Calculated properties

compound  space group  functional  static k value
BaNi(SO4)2  C2/m, no. 12  r2SCAN+U and HSE06  8
lithium gallium chloride (LiGaCl3)  Pnma, no. 62  r²SCAN  9
silver scandium chromium oxide (AgScCr2O8)  I-4m2, no. 119  r²SCAN  20
orthorhombic BaVS3  Cmc21, no. 36  r2SCAN and PBEsol+U  22
Zn2Ge2AsP3  C2, no. 5  r²SCAN  13
barium platinum oxide (BaPtO3)  P63mc, no. 186  r²SCAN  13
BaGe7P12  R-3  r²SCAN  16
chromium tin fluoride (CrSn2F6)  P-1, no. 2  r2SCAN+U+rVV10 and HSE06  10